Calculated properties

- ZrTi3Ni12 in #166: r2SCAN meta-GGA cell volume per atom 11.8 A^3/atom
- Mn4B3C in #6: DFT (PBE) magnetic moment 0.92 Bohr magnetons per atom